According to LAK, Ti3Ru4Pt [Pmmm] (remark: doubtful: it includes the strain energy of another functional's geometry) has an E_f of -0.58 eV per atom. According to optB86b-vdW, Ta5Rh [P4/mmm] has an E_f of -0.19 eV per atom. According to PET-MAD-S 1.6+D3(BJ) (machine-learned potential), CdHg2Zn3S6 [P3m1] has an E_f of -0.73 eV per atom. At the r²SCAN level, In4NSb3 [Pmm2] shows an E_f of -0.02 eV per atom. According to PET-OMat-S (machine-learned potential), Ag2AuTlTiS4 [P-42m] has an E_f of -0.54 eV per atom. At the HSE06 level, Sr3AsFBr2 [P4/mmm] shows an E_f of -2.22 eV per atom. At the PBEsol+D4 level, NaAuAl2Se4 [I-4] shows an E_f of -0.66 eV per atom. According to LDA, AlYGaSn [Pmmm] (remark: doubtful: it includes the strain energy of another functional's geometry) has an E_f of -0.50 eV per atom. At the PET-OMat-S (machine-learned potential) level, ordered Ba1.5Sr0.5GeSe4 [Pm] shows an E_f of -1.34 eV per atom. According to rVV10, AuS2I [C2221] has an E_f of -0.20 eV per atom. At the r2SCAN+SOC level, Ta5WN6 [P-6] shows an E_f of -1.11 eV per atom. At the HSE06 level, MgCdSe2 [I41/amd] shows an E_f of -0.99 eV per atom. At the LAK level, LaAuZnGa2 [I-4m2] (remark: doubtful: it includes the strain energy of another functional's geometry) shows an E_f of -0.63 eV per atom. At the rev-vdW-DF2 level, As4Se7 [P-1] (remark: doubtful: it includes the strain energy of another functional's geometry) shows an E_f of 0.06 eV per atom. According to HSE06, PbSn5Se6 [C2/m] has an E_f of -0.43 eV per atom. At the PBEsol level, ZrTaV10 [C2/m] shows an E_f of 0.09 eV per atom. According to r²SCAN, CuAl3Sb2Te2 [P-4m2] has an E_f of -0.34 eV per atom. According to r²SCAN, Mo4Al3Pt [Fmm2] has an E_f of -0.25 eV per atom. At the MS1 level, Ba3Ga2O6 [I4/mmm] shows an E_f of -2.42 eV per atom. According to r²SCAN, Mg4GeS5 [I4] has an E_f of -1.36 eV per atom. According to PBEsol, InPS [P21/m] has an E_f of -0.29 eV per atom. At the PBEsol level, Al3BP3N [Pmm2] shows an E_f of -0.40 eV per atom. At the HSE06 level, Sn3SbO4F3 [R3] (remark: doubtful: it includes the strain energy of another functional's geometry) shows an E_f of -1.62 eV per atom. According to SevenNet-l3i5 (machine-learned potential), BaHN [I4mm] has an E_f of -0.62 eV per atom. Experimentally, BaHN (Fm-3m) has a formation enthalpy of -53.8 kcal/mol (298 K). At the MACE-MPA-0 (machine-learned potential) level, LuAlNb2O8 [Cm] shows an E_f of -3.06 eV per atom. At the HSE06 level, CdTl4Sb4Se [R3m] shows an E_f of -0.05 eV per atom. According to optB86b-vdW, FeNi2Se4 [C2/m] (remark: doubtful: it includes the strain energy of another functional's geometry) has an E_f of -0.26 eV per atom. According to optB86b-vdW, ordered Cd0.5Mg0.5Se0.25Te0.75 [R3m] (remark: doubtful: it includes the strain energy of another functional's geometry) has an E_f of -0.66 eV per atom. At the rev-vdW-DF2 level, Hf2PtS4Se2 [P3m1] shows an E_f of -1.28 eV per atom. According to r2SCAN+D3(BJ), MgZn2Se3 [Cm] has an E_f of -1.02 eV per atom. According to PET-MAD-S 1.6 (machine-learned potential), CsRb2Ir3S6 [Cm] has an E_f of -0.83 eV per atom. According to PBEsol, Ti2W3S4Se6 [P3m1] (remark: doubtful: it includes the strain energy of another functional's geometry) has an E_f of -0.74 eV per atom.